Calculated properties

## freestanding (100) film of orthorhombic TiO₂ (brookite, space group Pbca) with a thickness of 6 cation layers, 1 oxygen per 28 Å² of each face exchanged for 2 chlorine apiece, indices for lattice parameters 9.2, 5.4 and 5.1 Å
LDA on r²SCAN+rVV10 geometries results
remark: not checked against measurements; these methods wrongly put other TiO2 phases below rutile
energy relative to the bulk rutile (P42/mnm) phase and free HCl and H2O at 0 K: 157.5 meV per cation
energy of the bulk counterpart above bulk rutile (P42/mnm): -31.7 meV per cation